{"formula": "ZnNi5", "sg": "Cmmm, #65", "case": "+3% uniaxial strain along [100]", "xc": "PET-OMat-S (machine-learned potential)", "volume [Å³ per atom]": 11}
{"formula": "RuCuZn2", "sg": "P42/mmc, #131", "xc": "PBEsol", "density of states within about 0.4 eV of the Fermi level [states/eV per atom]": 0.601, "spin polarisation near the Fermi level [%]": -7.78, "largest spin moment on one atom [μB]": 0.562, "energy relative to the Fm-3m order [meV/atom]": -4.005}
{"formula": "1T-vanadium diselenide", "case": "at 0.5 GPa", "xc": "r2SCAN+D3(BJ)+SOC", "net magnetic moment [μB per atom]": 0.4}
{"formula": "PbHgZnTe3", "sg": "I4mm", "case": "at 1 GPa", "xc": "AM05", "theoretical band gap [eV]": 0.0}
{"formula": "LaRuGeSi", "sg": "P21/m, #11", "xc": "r2SCAN", "density of states within about 0.2 eV of the Fermi level [states/eV per atom]": 0.374, "shear modulus (Hill average) [GPa]": 59.95, "Young's modulus (Hill average) [GPa]": 154.0, "Poisson's ratio (Hill average)": 0.284, "longitudinal speed of sound in a polycrystal [km/s]": 5.265, "transverse speed of sound in a polycrystal [km/s]": 2.890}
{"formula": "UNCl", "sg": "P4/nmm", "case": "+3% uniaxial strain along [001]", "xc": "PBEsol", "mean transverse strain [%]": -0.588}
{"formula": "AgBi2F8", "sg": "C2/m", "case": "at 20 GPa", "xc": "PET-MAD-S 1.6 (machine-learned potential)", "volume [Å³ per atom]": 11}
{"formula": "Tl3GaAlSb5", "sg": "Imm2", "xc": "PET-MAD-S 1.6 (machine-learned potential)", "volume [Å³ per atom]": 34}
{"formula": "C16H4Cl4N4", "sg": "P-1, #2", "case": "+0.5% biaxial strain in the (010) plane", "xc": "PBEsol0", "theoretical smallest direct gap [eV]": 2.975}
{"formula": "La2Ni4CuSi3", "sg": "P-4m2, #115", "case": "-0.5% biaxial strain in the (110) plane", "xc": "SevenNet-0 (machine-learned potential)", "volume [Å³ per atom]": 16}
{"formula": "In2B3P4Sb", "sg": "Cm", "xc": "PET-MAD-S 1.6 (machine-learned potential)", "shear modulus (Hill average) [GPa]": 57.48, "Young's modulus (Hill average) [GPa]": 144.2, "Poisson's ratio (Hill average)": 0.255, "longitudinal speed of sound in a polycrystal [km/s]": 6.032, "transverse speed of sound in a polycrystal [km/s]": 3.461, "elastic Debye temperature [K]": 440.3}
{"formula": "W4Ge3Si5", "sg": "Cm, #8", "xc": "AM05", "volume [Å³ per atom]": 14}